DFT results

Compound; Space group; System; Functional; Result; lab value
hexagonal MgIn2Ga6; P6/mmm, #191; -; r²SCAN; "unscreened plasma frequency 6.61 eV; rms Fermi velocity ⟨v_F²⟩^(1/2) 10.3 ×10⁵ m/s; resistivity–mean free path product (ρλ) 12.4 ×10⁻¹⁶ Ω m²; ω_p,min 6.43 eV; Drude plasma energy (maximum over directions) 6.96 eV; resistivity scaling figure of merit ρλ for the best axis 11.7 ×10⁻¹⁶ Ω m²"; -
Cs3VCl6·4H2O; Immm; -; HSE06; calculated VBM–CBM gap 3.6 eV; -
monoclinic La4RuSb; P21/m, #11; -; r²SCAN; "unscreened plasma frequency 2.06 eV; rms Fermi velocity ⟨v_F²⟩^(1/2) 2.66 ×10⁵ m/s; resistivity–mean free path product (ρλ) 32.8 ×10⁻¹⁶ Ω m²; ω_p,min 1.72 eV; Drude plasma energy (maximum over directions) 2.40 eV; resistivity scaling figure of merit ρλ for the best axis 25.0 ×10⁻¹⁶ Ω m²"; -
triclinic C9H12Cl2NO4P; P-1, #2; -; r2SCAN+rVV10; minimum P–Cl interatomic distance 2.04 Å; -
cubic Co10GaB3; Fm-3m, #225; -; r²SCAN; density of electronic states at ε_F 0.92 per eV per atom; -
rhombohedral AgAl; R-3m, #166; -; r²SCAN; "absorptive part of the interband relative permittivity at 0.5 eV 107; absorptive part of the interband relative permittivity at 0.75 eV 60; absorptive part of the interband relative permittivity at 1 eV 54; absorptive part of the interband relative permittivity at 1.25 eV 49; absorptive part of the interband relative permittivity at 1.5 eV 40; absorptive part of the interband relative permittivity at 2 eV 20"; -
Mn4O3F5; Imm2; -; r2SCAN+U; "C11 227 GPa; C12 79.1 GPa; C13 119 GPa; C22 166 GPa; C23 30.7 GPa; C33 336 GPa"; -
monoclinic Ba5V5O14; C2/m, #12; -; r2SCAN+U; "Pugh's ratio B/G 2.38; v_l 5.25 km/s; transverse elastic wave velocity v_t 2.73 km/s; v_m 3.05 km/s; Debye temp. 372 K; minimum lattice thermal conductivity 1.0 W m-1 K-1"; -
tetragonal Ni2IrInB; P4/mmm, #123; 193Ir Mössbauer effect; r²SCAN; δ_IS (Ir, rel. to Ir metal) -0.45 mm/s; -
MgAl; Pmma; -; r²SCAN; calculated VBM–CBM gap 0.0 eV; MgAl (phase not stated): band gap = 0 eV (metallic, no gap)
rhombohedral Ca3Ni2Pd6Pt; R-3m, #166; -; r²SCAN; density of states at the Fermi level with spin-orbit coupling 0.53 per eV per atom; -
cubic La3MgO; Pm-3m, #221; -; r2SCAN+rVV10; "average QTAIM charge of La 0.71 e; average QTAIM charge of Mg -0.64 e; average QTAIM charge of O -1.48 e"; -
MgAgSn; I4/mmm; -; r²SCAN; "average QTAIM charge of Mg 1.54 e; average QTAIM charge of Ag -0.90 e; average QTAIM charge of Sn -0.64 e"; -
monoclinic Ba2InGe; P21/m, #11; -; r²SCAN; "average QTAIM charge of Ba 1.17 e; average QTAIM charge of In -0.84 e; average QTAIM charge of Ge -1.50 e"; -
orthorhombic Nd2Te5; Cmcm, #63; -; r2SCAN+rVV10; "σ_abs/V for a small spherical nanoparticle in water at λ = 400–700 nm 21 μm²/μm³; σ_abs/V for a small spherical nanoparticle in water at λ = 700–1350 nm 3.7 μm²/μm³"; -
orthorhombic Sr4Pd3Ag; Pmm2, #25; -; r²SCAN; "Fermi-level DOS projected onto Sr 4d orbitals (per eV per Sr atom) 0.35; Fermi-level DOS projected onto Pd 4d orbitals (per eV per Pd atom) 0.074; Fermi-level DOS projected onto Ag 4d orbitals (per eV per Ag atom) 0.018"; -
orthorhombic NaLiBeF4; Pnma, #62; -; r²SCAN; CBM effective mass 0.70 m0; -
hexagonal cadmium telluride; P6422, #181; -; r2SCAN+rVV10; valence-band separation E_v1 − E_v2 0.37 eV; -
LaY5S6; C2/m; -; r²SCAN; "minimum Y–S interatomic distance 2.71 Å; minimum La–S interatomic distance 2.87 Å"; -
Y5Pd2Al4; Pbam; -; r²SCAN; ΔE_f -0.7 eV atom⁻¹; -
tetragonal Co4InSn6; I-42m, #121; -; r²SCAN; "Co 3d orbital occupancy per atom 8.1; centre of gravity of the occupied Co 3d states with respect to the Fermi energy -1.75 eV; In 5s orbital occupancy per atom 1.3; centre of gravity of the occupied In 5s states with respect to the Fermi energy -5.00 eV; In 5p orbital occupancy per atom 1.8; centre of gravity of the occupied In 5p states with respect to the Fermi energy -4.54 eV"; -
tetragonal Pt9CuSn2; P4/mmm, #123; -; r²SCAN; ΔE_f -0.3 eV atom⁻¹; -
tetragonal Mg5Rh3; I4/mmm, #139; -; r²SCAN; "lightness in the CIE L*a*b* color space 81; CIE a* 2; CIELAB b* 8; CIE 1976 a,b chroma 8"; -
monoclinic CaLaAuTe3; P21/m, #11; -; r2SCAN+rVV10 shifted to the HSE06 gap; "zero-frequency electronic refractive index 3.01; electronic contribution to the dielectric constant 9.03; index of refraction n for 589 nm light 3.58; Δn (long-wavelength limit) 0.116; birefringence Δn at 589 nm 0.332; direct optical absorption onset E_onset at 1 μm⁻¹ 1.59 eV"; -